Crystal  System  Theory  Remark  Result
R3m-structured InGaZnO4 with 7.7×10²⁰ Sc atoms per cubic centimeter in place of 6.25% of its Zn atoms  crystal with Ga and Zn in separate layers, periodic array of neutral dopants, at the undoped r2SCAN lattice, no spin-orbit coupling  r2SCAN  not checked against measurements  cell volume times rms matrix element of the dopant potential between conduction states separated by 0.60 Å⁻¹ and lying 1.09 eV from the band edge 14 eV Å³
a free-standing (101) film of 8 cation layers cut from polar orthorhombic (Pca21) Hf0.5Zr0.5O2  polar axis c, Hf and Zr in alternate planes, with 3 H2O taken up on each face per 37 Å² cell  r2SCAN+rVV10  not checked against measurements; it may have no barrier to the lower form; only metastable  relative cation–anion displacement at the centre of the film (positive for cations shifted towards the positive surface) 0.064 angstrom
α-quartz silicon dioxide  Ge-vacancy pair (Ge_Si–V_O), net spin 1 μB at charge -1 and 0 μB at charge -2  HISS + one-dimensional multiphonon theory with HSE06 coupling  the same atoms are lower as another defect; the repulsion is overstated; such values missed their lab check badly, and real capture can be far faster  direct NMP electron capture cross section, 300 K, charge state -1 2.2e-22 cm²
bcc W symmetric tilt Σ9 (114)/[1-10] GB with Ru solute  one solute atom per 0.85 nm²  PBEsol  the same calculation in r2SCAN missed its lab check  ΔE_seg for the most stable segregation site, bulk W substitutional reference (negative = attractive) -1.42 eV